First-principles data

r2SCAN+rVV10//rev-vdW-DF2 run on dissociation step *IrH(CO) → *IrH + *CO on the (111) facet of Ir (remark: the same calculation in rev-vdW-DF2 missed its lab check) finished: activation barrier from the adsorbed reactant = 0.39 eV
PBEsol + transition-state theory with r2SCAN vibrations run on Si adatom on Ni-terminated δ-Ni2Si(100), ideal surface with the energetically preferred termination (remark: the same calculation in r2SCAN missed its lab check on pure metals' adatoms) finished: log10 of the defect's own diffusion coefficient in cm²/s at 300 °C (across [010]) = -8.6, log10 of the surface mass-transport diffusivity δD in cm³/s at 100 °C (across [010], stoichiometric crystal) = -27.6, log10 of the surface mass-transport diffusivity δD in cm³/s at 300 °C (across [010], stoichiometric crystal) = -21.3, log10 of the surface mass-transport diffusivity δD in cm³/s at 400 °C (across [010], stoichiometric crystal) = -19.5
HSE06 on r2SCAN geometries run on amorphous Ga-Zn oxide (Ga:Zn = 1:5), O atom (neighbours Ga at 1.84 Å (which has 3 O), Zn at 1.92 Å (4 O), Zn at 1.96 Å (4 O); 2.9 Å from the defect) at an O vacancy (charge +1; the missing O was bonded to 1 Ga and 2 Zn; nearest metals Ga at 1.8 Å, Zn at 1.9 Å, Zn at 2.6 Å, Zn at 2.8 Å and Zn at 2.9 Å) (remark: not checked against measurements; a learned potential made the glass; this form is never the stable one in HSE06) finished: isotropic ¹⁷O hyperfine coupling = -45.3 MHz, principal ¹⁷O hyperfine value (smallest in size) = -32.7 MHz, principal ¹⁷O hyperfine value (middle in size) = -33.3 MHz, principal ¹⁷O hyperfine value (largest in size) = -69.8 MHz
ωB97M-V//ωB97X-D3(BJ) run on gaseous In(OAc)3, name: tris(acetato)indium finished: O 2p share of the orbital emptied by vertical ionization = 93 %, root-mean-square radius of the orbital emptied by vertical ionization = 2.4 Å